DFT results

| crystal | space group | case | functional | remark | loss of lattice thermal conductivity (LTC) at 300 K [%] | additional thermal resistivity at 300 K [m K/kW] |
|---|---|---|---|---|---|---|
| 3C-SiC | F-43m | yttrium replacing carbon, charge +3, Y relaxed off the site, no free-carrier scattering, 1e20 defects/cm³ | r2SCAN + T-matrix and Boltzmann transport | this method missed its lab check on dopants that give free carriers; the defect's scattering is probably a little low; may not be converged in the phonon mesh | 70 | 4.7 |
| zincblende InAs | - | phosphorus replacing arsenic, neutral, 1e20 defects/cm³ | r2SCAN + T-matrix and Boltzmann transport | this method missed its lab check; the host's gap nearly or wholly closes in this functional | 9.6 | 4.4 |